Simulation summary

DD-r2SCANH predicts that MgTeMoO6 (P21212) has a theoretical energy band gap of 4.86 eV.
HISS gives IrTiHf2O8 (Cmm2) (remark: doubtful) a theoretical energy band gap of 2.12 eV.
hybrid DFT (HSE06) gives the AgNiLaSi2(100) surface (P4/nmm) (6.3 Å thick film) a theoretical energy band gap of 0.00 eV.
hybrid DFT (HSE06) gives the BiRuAs(010) surface (P21/c) (6.4 Å thick film) a theoretical energy band gap of 0.00 eV.
hybrid DFT (HSE06) predicts that MnLiTl2H6 (P-3m1) has a theoretical energy band gap of 1.49 eV.
hybrid DFT (HSE06) gives MnLiNaBr4 (I-4) a theoretical energy band gap of 4.87 eV.
HISS+SOC gives Ag2CuTi3S8 (R-3m) a theoretical energy band gap of 0.00 eV.
hybrid DFT (HSE06) gives a (0001) film of Ti2VMo2 (about 14 Å thick (on the ordered crystal's own axes), with Nb for the outermost Ti) a theoretical energy band gap of 0.00 eV.